Calculated properties

[r2SCAN+rVV10] antipolar Pbca Hf0.5Zr0.5O2 (100) slab in vacuum (6 cation layers), indices defined for lattice constants 10.0, 5.2, 5.1 Å, hafnium and zirconium occupying alternate planes, nothing adsorbed (remark: not checked against measurements): average cation Bader charge in cation layer 1 from the surface (averaged over both surfaces) = 2.58 e, average cation Bader charge in cation layer 2 from the surface (averaged over both surfaces) = 2.66 e, average cation Bader charge in cation layer 3 from the surface (averaged over both surfaces) = 2.67 e
[r2SCAN+rVV10] freestanding HfO2 membrane with (100) faces and 6 cation layers, derived from the monoclinic P21/c polymorph, double-sided H2O adsorption, 3 per side per 27 Å² cell (remark: not checked against measurements; some molecules are loosely bound and turn easily; sensitive to the arrangement of H): average cation Bader charge in cation layer 1 (counted from the surface with the higher vacuum level) = 2.66 e, average cation Bader charge in cation layer 2 (counted from the surface with the higher vacuum level) = 2.66 e, average cation Bader charge in cation layer 3 (counted from the surface with the higher vacuum level) = 2.65 e, average cation Bader charge in cation layer 4 (counted from the surface with the higher vacuum level) = 2.65 e, average cation Bader charge in cation layer 5 (counted from the surface with the higher vacuum level) = 2.66 e, average cation Bader charge in cation layer 6 (counted from the surface with the higher vacuum level) = 2.66 e
[r2SCAN+rVV10] vacuum-separated ZrO2 (111) slab containing 2 cation planes and constructed from the non-centrosymmetric orthorhombic structure (space group Pca2_1), spontaneous polarization along c, positive termination gains 1 F⁻ and negative termination has 1 O swapped for F, both per 46 Å² (remark: not checked against measurements): cation Bader charge averaged over cation layer 1 (layer 1 at the positive polar face) = 2.67 e, cation Bader charge averaged over cation layer 2 (layer 1 at the positive polar face) = 2.66 e